DFT results

C14 Os₂Zr, (101̄0) facet, 13.4 Å thick by GGA-PBEsol → mean density of states in a window of roughly ±0.2 eV centred on EF 1.136 states/eV per atom